O adsorbed at 7.2 per nm² on Cl-terminated Ge(111) (one Cl on each top Ge), removal of one surface atom as GeCl(g), 1.25 nm² supercell / HSE06//r²SCAN+rVV10 (remark: not checked against measurements; a rebuilt layer, which a real surface needn't reach; an upper bound) / removal energy (at the easiest site found, with any ligands taken from the surface) 4.83 eV
isolated Ag adatom on Au(100) / GGA-PBEsol (remark: the same calculation in r2SCAN+rVV10 missed its lab check on barriers) / hopping diffusion barrier in the easiest direction 0.634 eV / barrier for exchange with a surface atom 0.490 eV
oxygen vacancy near the Si$_2$N$_2$O/Si(001) interface, 1.8 Å into the amorphous Si$_2$N$_2$O from interface 2, site bonded to 2 Si, E$_F$ at the VBM of Si, vs. O$_2$ molecules / r²SCAN (remark: one site in one model; the defect moves or rebonds away from this site; not checked against measurements) / formation energy (charge 0) 5.00 eV
AlN(0001) slab with three F adatoms per four first-layer Al atoms, N atom (bonded to 3 H, and to Al of the surface; donating 3 H bonds to F) of intact adsorbed NH3, θ = 1.00 nm⁻² / r²SCAN ΔSCF on r²SCAN+rVV10 geometries (remark: its lab check passed, but had no case like this; the slab has an unscreened polarization field; the slab's own field lowers the top's lines by roughly 0.55 eV against the substrate's; a bond of the surface opens) / core-level N 1s binding energy (from the vacuum level of the adsorbate-free surface, calibrated to one measured line) 406.46 eV / core-level N 1s binding-energy shift (relative to the substrate's own line) 3.13 eV / initial-state part of the N 1s shift (relative to the substrate's own line) 1.37 eV
amorphous Ga-Zn oxide (Ga:Zn = 1:2), Zn atom (neighbours O at 1.90, 1.95, 2.01 and 2.11 Å; nearest metal Zn at 3.18 Å; 3.47 Å from the defect) at interstitial H (charge +1; as a hydroxyl; nearest metals Ga at 2.5 Å, Zn at 2.5 Å, Zn at 2.8 Å, Ga at 3.0 Å and Zn at 3.3 Å) / LAK ΔSCF on r²SCAN geometries (remark: not checked against measurements; a learned potential made the glass; includes a lasting rearrangement of the glass; without the cell's charged background, about 0.2 eV higher per unit of positive charge) / core-level Zn 2p binding-energy shift (relative to its element's mean in the defect-free film) -0.16 eV
corundum (alumina), defect pair of Cl substituting for O and Hf substituting for Al, charge +1, spin 1/2, about C1 symmetry, nucleus: O with 3 Al at 1.81 to 1.96 Å and 1 Hf at 2.01 Å, 2.01 Å from the atom with the most spin / r²SCAN on HSE06 geometries (remark: in a test radical the isotropic part was over 25% off the all-electron value) / isotropic ¹⁷O hyperfine coupling a -4.10 MHz / axial ¹⁷O hyperfine coupling b (A∥ = a + 2b) -6.43 MHz
alpha-quartz SiO2 (space group P3221), As on Si's site next to Ga on Si's site, charge +1, spin 1/2, about C1 symmetry, nucleus: As with 4 O at 1.65 to 1.68 Å, part of the defect, 4.39 Å from the atom with the most spin / PBEsol on HSE06 geometries (remark: HSE06, which gave the structure, may spread the hole too far; the isotropic part lacks core polarization; in a test radical the isotropic part was over 25% off the all-electron value) / isotropic ⁷⁵As hyperfine coupling a -3.50 MHz / axial ⁷⁵As hyperfine coupling b (A∥ = a + 2b) 0.08 MHz
tungsten (W) (space group Im$\bar{3}$m), periodically ordered alloy containing 1 Si_W per 16 W lattice sites, uncharged W$_{15}$Si ordered cell, symmetry Pm-3m / r²SCAN (remark: good to about 1 Å³) / volume change per Si atom (from the pure host) -3.7 Å³
alpha-gallium nitride, defect pair of Li substituting for Ga and Sc substituting for Ga, charge 0, spin 1, about Cs symmetry, nucleus: Ga with 4 N at 1.93 to 1.96 Å, 1.96 Å from the atom with the most spin, mean of 2 alike / HSE06 (remark: the isotropic part lacks core polarization) / principal ⁶⁹Ga hyperfine value (smallest in size) -45.6 MHz / principal ⁶⁹Ga hyperfine value (middle in size) -49.6 MHz / principal ⁶⁹Ga hyperfine value (largest in size) -50.2 MHz
amorphous 4:2:3 indium-gallium-zinc oxide, O atom (bonded to 2 In, 1 Ga and 1 Zn; 2.73 Å from the defect) at an O vacancy holding one H (charge -1; as H on metal; the missing O was bonded to 1 In, 1 Ga and 2 Zn; nearest metals Ga at 1.7 Å, Zn at 1.9 Å, Zn at 1.9 Å, In at 2.6 Å and Ga at 3.2 Å) / r²SCAN (remark: not checked against measurements; a learned potential made the glass; metals trap two of the electrons, and in HSE06 such forms are almost never as stable as charge +1; without the cell's charged background, about 0.2 eV higher per unit of positive charge; with the core hole its sign may differ) / initial-state O 1s binding-energy shift (relative to its element's mean in the defect-free film) 0.24 eV / initial-state O 1s binding-energy shift (relative to the same atom without the defect) -0.23 eV
the reaction ZrCpCl3* → Zr(cyclo[CCHCHCHCH])Cl3* + H* on Al-terminated D023-ZrAl3(110) / r²SCAN+rVV10//rev-vdW-DF2 (remark: this method puts whole depositions too far uphill) / reaction energy (each species adsorbed separately) -0.29 eV
clean RuAl(110) surface, ordered monolayer of the carboxylic acid C12H25NO2 (R-COOH → RCOO* + ½ H2, R = 11-aminoundecyl), coverage 3.99 molecules nm⁻², 1 per surface cell / rev-vdW-DF2 (remark: this kind of calculation missed its lab check; r2SCAN+rVV10's magnetism here may be an artefact) / monolayer thickness (from the uncoated surface's top atom to the molecules', not counting H) 13.3 Å
polar orthorhombic (Pca21) HfO$_2$ with Be on 3.12% of the cation sites and compensating vacancies on 1.56% of the O sites, single-domain (111) epitaxial film at -2% in-plane biaxial strain, single Hf$_{31}$BeO$_{63}$ SQS, 1 ∥ long axis, 3 ∥ polarization defined relative to the fluorite phase / r²SCAN+rVV10 (remark: not checked against measurements) / piezoelectric constant e33 -1.93 C/m² / piezoelectric constant e31 -1.16 C/m² / piezoelectric constant e32 -1.45 C/m² / piezoelectric constant e15 -0.09 C/m² / piezoelectric constant e24 0.59 C/m²
zircon-type ZrSiO$_4$, defect pair of Y substituting for Zr and interstitial H, charge -1, spin 1/2, about C1 symmetry, nucleus: Zr with 8 O at 2.16 to 2.35 Å and 1 H at 2.55 Å, with the most spin / DD-PBE0 on HSE06 geometries (remark: not checked against measurements; this charge is never the stable one) / quadrupole coupling eQVzz/h of ⁹¹Zr -49.1 MHz
amorphous indium zinc oxide with an atomic In:Zn ratio of 1:2, O atom (bonded to 4 In; 2.70 Å from the defect) at interstitial H (charge -1; as H on metal; nearest metals Zn at 1.8 Å, In at 2.0 Å, Zn at 2.8 Å, Zn at 3.0 Å and In at 3.0 Å) / r²SCAN (remark: such values missed their lab check; a learned potential made the glass; usually not the lowest form at this charge; the sign means little, as η is near 1) / quadrupole coupling C_Q of ¹⁷O -1.83 MHz / field-gradient asymmetry η 0.96
amorphous 1:1:4 indium-gallium-zinc oxide, O atom (neighbours Zn at 1.90 Å (which has 4 O), Zn at 1.95 Å (4 O), Zn at 1.97 Å (4 O), Zn at 2.10 Å (4 O); 3.32 Å from the defect) at an O vacancy with one H 2.2 Å away (charge 0; as H on metal; the missing O was bonded to 4 Zn; the metals nearest to the vacant site are Zn at 1.5 Å, Zn at 2.3 Å, Zn at 2.9 Å, Zn at 3.1 Å and Zn at 3.2 Å) / r²SCAN (remark: not checked against measurements; a learned potential made the glass; it may ionize in a larger cell; this form is never the stable one in HSE06) / isotropic ¹⁷O hyperfine coupling -46.1 MHz / principal ¹⁷O hyperfine value (smallest in size) -39.7 MHz / principal ¹⁷O hyperfine value (middle in size) -40.0 MHz / principal ¹⁷O hyperfine value (largest in size) -58.7 MHz
hydroxylated monoclinic HfO2(001), with 7.6 bridging OH per nm², surface Hf atom (bonded to 6 O; 1.6 Å below the adsorbate-free surface's top heavy atom) beside the adsorbed product of the step O-H* + (O)2Hf(NMe2)2* → (O)3Hf(NMe2)* + HNMe2 (earlier: Hf(NMe2)4 binds at O-H and loses NMe2 as HNMe2, then the grafted group loses NMe2 as HNMe2 to another O-H), coverage 0.95 per nm² / r²SCAN on r²SCAN+rVV10 geometries (remark: the product may have lower forms) / Bader charge of Hf (ground state) 2.62 e / Bader charge of Hf (with the core hole, counting its charge) 2.77 e
clean Ni(111), ordered monolayer of the thiol C11H22S (R-SH → RS* + ½ H2, R = undec-10-enyl) / rev-vdW-DF2 (remark: not checked against measurements; a small difference, which magnifies errors) / reaction energy per added molecule (on going from 3.85 to 4.81 per nm², negative if favourable) -2.4 eV / reaction energy per added molecule (on going from 4.81 to 5.50 per nm², negative if favourable) -2.9 eV
InGaZnO$_4$ in a low-density amorphous state at 5.53 g/cm³, O atom (bonded to 1 In, 1 Ga and 2 Zn; 3.93 Å from the defect) at interstitial H (charge +1; as a hydroxyl; nearest metals In at 2.5 Å, In at 2.6 Å, Ga at 2.9 Å, In at 3.2 Å and In at 3.5 Å) / r²SCAN (remark: not checked against measurements; a learned potential made the glass; without the cell's charged background, about 0.2 eV higher per unit of positive charge; with the core hole its sign may differ) / initial-state O 1s binding-energy shift (relative to its element's mean in the defect-free film) -0.15 eV / initial-state O 1s binding-energy shift (relative to the same atom without the defect) -0.07 eV
amorphous indium gallium oxide with an atomic In:Ga ratio of 1:5, O atom (bonded to 1 In and 3 Ga; 2.37 Å from the defect) at interstitial H (charge -1; as H on metal; nearest metals Ga at 1.7 Å, In at 1.8 Å, Ga at 2.3 Å, In at 2.8 Å and Ga at 3.6 Å) / LAK on r²SCAN geometries (remark: such values missed their lab check; a learned potential made the glass; usually not the lowest form at this charge) / quadrupole coupling C_Q of ¹⁷O 2.72 MHz
regular Si-N bond adjacent to the Si$_3$N$_4$/Si(001) interface, 1.8 Å into the amorphous Si3N4 from interface 1, total charge 0, reaction: among the atoms of Si-N + H2, a step that breaks H-H and forms Si-H, Si-H and N-H / r²SCAN+rVV10 (remark: one path at one site in one model; a more direct path may be much lower; not checked against measurements) / energy of the transition state relative to the neutral site alone and H2 in the gas 1.74 eV
YAG (YAG) (space group Ia$\bar{3}$d), Ag substituting for Y / HSE06 / zero phonon line (electron capture at charge -1) 3.50 eV / relaxation energy (electron capture at charge -1) 1.21 eV / mean phonon energy (electron capture at charge -1) 63 meV / lower bound on the Huang Rhys factor (electron capture at charge -1) 19.2 / classical barrier to nonradiative capture (electron capture at charge -1) 1.08 eV / emission peak if radiative (electron capture at charge -1) 2.29 eV
reaction Ru(dmpd)2* + H* → Ru(dmpd)* + Hdmpd* on Ru(0001) precovered with 10.1 H per nm², 1.59 nm² cell, Hdmpd: 2,4-dimethyl-1,3-pentadiene, dmpd: 2,4-dimethylpentadienyl / r²SCAN+rVV10//rev-vdW-DF2 (remark: the same calculation in rev-vdW-DF2 missed its lab check on clean surfaces' barriers; the barrier may be far too high, as the path may not begin at the reactant's lowest pose; the layer rearranges into a higher form than its reference, and a lower one may exist; the search may have missed a lower arrangement of the layer; the path may rise further; a lower path may have been missed; only an estimate, as no saddle converged) / activation barrier from the separately adsorbed reactants 1.34 eV
a free-standing (-101) film of 8 cation layers cut from monoclinic (P21/c) ZrO2, with 3 NH3 taken up on each face per 35 Å² cell / r²SCAN+rVV10 (remark: not checked against measurements) / mean bond length in cation layer 1 (counted from the surface, mean of both faces) 2.162 Å / mean bond length in cation layer 2 (counted from the surface, mean of both faces) 2.144 Å / mean bond length in cation layer 3 (counted from the surface, mean of both faces) 2.144 Å / mean bond length in cation layer 4 (counted from the surface, mean of both faces) 2.143 Å
amorphous gallium zinc oxide with an atomic Ga:Zn ratio of 1:1, O atom (bonded to 1 Ga and 3 Zn; 2.67 Å from the defect) at an O vacancy with one H 2.2 Å away (charge -1; as H on metal; the missing O was bonded to 2 Ga and 2 Zn; the metals nearest to the vacant site are Ga at 1.4 Å, Ga at 1.6 Å, Zn at 2.1 Å, Zn at 2.6 Å and Zn at 2.7 Å) / HSE06 on r²SCAN geometries (remark: such values missed their lab check; a learned potential made the glass; metals trap two of the electrons) / quadrupole coupling C_Q of ¹⁷O 2.69 MHz
amorphous indium zinc oxide with an atomic In:Zn ratio of 1:3, In atom (with a share of the trapped electrons; neighbours O at 2.08, 2.09 and 2.17 Å; nearest metal In at 3.04 Å; 1.5 Å from the defect) at an O vacancy (charge 0; the missing O was bonded to 2 In and 2 Zn; nearest metals In at 1.5 Å, In at 2.0 Å, Zn at 2.5 Å, Zn at 2.9 Å and Zn at 3.0 Å) / r²SCAN (remark: such values missed their lab check, which had only other elements; a learned potential made the glass; includes a lasting rearrangement of the glass) / quadrupole coupling C_Q of ¹¹⁵In 233 MHz / field-gradient asymmetry η 0.32
reaction Ni(acac)2* → Ni(acac)* + acac* on Ni/Si-terminated NiSi(111) precovered with 3.9 CH3 per nm², 1.54 nm² cell, acac: acetylacetonate / harmonic transition-state theory on RPBE//rev-vdW-DF2 (remark: the path may rise further; a lower path may have been missed; any barrier to entering the layer is left out; only an estimate, as no saddle converged; may be too fast, as any rise to the separated fragments isn't counted; DFT didn't follow the whole path) / log10 of the reaction probability per collision from the gas (300 °C, if the layer doesn't block it) -22.8
β-Si$_3$N$_4$(0001) terminated with 6.0 NH$_2$ and 6.0 NH groups per nm², reaction N-H* + Sb(NMe2)3 → N-Sb(NMe2)2* + HNMe2 (first ligand exchange), 1.50 nm² supercell / transition-state theory on HSE06-D3(BJ)//r²SCAN+rVV10 (remark: r2SCAN+rVV10 missed its lab check on barriers) / log10 of the rate constant of crossing the barrier in s⁻¹ (from the adsorbed state, 100 °C) 0.7 / log10 of the rate constant of crossing the barrier in s⁻¹ (from the adsorbed state, 200 °C) 3.1 / log10 of the rate constant of crossing the barrier in s⁻¹ (from the adsorbed state, 300 °C) 4.7 / log10 of the rate constant of crossing the barrier in s⁻¹ (from the adsorbed state, 400 °C) 5.8
amorphous In-Ga oxide (In:Ga = 3:1), O atom (neighbours In at 2.13 Å (which has 6 O), In at 2.14 Å (5 O), In at 2.19 Å (6 O), In at 2.20 Å (7 O)), defect-free, quenched sample 7, 1 eV broadening, energy scale calibrated to ZnO's measured peak / r²SCAN with a full core hole (remark: not checked against measurements; a learned potential made the glass) / peak cross-section of the O K-edge absorption (1st of 3 peaks) 1.23 Mb / peak cross-section of the O K-edge absorption (2nd of 3 peaks) 0.77 Mb / peak cross-section of the O K-edge absorption (3rd of 3 peaks) 0.61 Mb
silicon carbide (SiC) (space group P6$_3$mc), C substituting for Si at the Si core of an intrinsic (vacancy-type) Frank partial, 4H, 1/4[0001] Burgers vector, ⟨11-20⟩ line, (0001) fault, lowest core configuration found, one defect per 12.3 Å of dislocation line / r²SCAN / distance from C to its nearest atom (at the core, charge 0) 1.65 Å / Löwdin charge of C (at the core, charge 0) -0.16 e / distance of its best site from the core's centre (charge 0) 2.7 Å / excess Voronoi volume of its best site in the clean core (charge 0) 15.4 %
an extra H atom in amorphous Ru72B28, in one cell, at the highest saddle of the easiest endless path, with nearby atoms Ru 1.71, Ru 1.74, Ru 1.76, B 1.93 Å away / r²SCAN (remark: a learned potential made the glass) / Bader charge of H -0.20 e / rough partial volume of H 3.6 Å³ / largest displacement of a host atom (one of Ru) 0.28 Å
amorphous indium gallium oxide with an atomic In:Ga ratio of 1:1, Ga atom (bonded to 4 O; 3.71 Å from the defect) at two interstitial H from a split H2 (charge 0; as one H on metal and a hydroxyl; the metals nearest to either H are In at 1.8 Å, Ga at 2.3 Å, In at 2.7 Å, In at 2.7 Å and In at 2.8 Å) / r²SCAN (remark: such values missed their lab check; a learned potential made the glass) / quadrupole coupling C_Q of ⁷¹Ga 18.1 MHz / field-gradient asymmetry η 0.41